{"formula": "Ca3SnTe4", "sg": "R-3m", "xc": "r²SCAN", "shear modulus [GPa]": 26, "Young's modulus [GPa]": 64}
{"formula": "FeTi4Zn", "sg": "P4/mmm", "xc": "r²SCAN", "shear modulus [GPa]": 67, "Young's modulus [GPa]": 173}